r²SCAN run on Al4VO7 (Cmcm, no. 63), Nb(V) center, site fraction 1/4 finished: theoretical largest spacing between adjacent energy levels near the Fermi level = 0.394 eV, theoretical HOMO-LUMO gap = 0.394 eV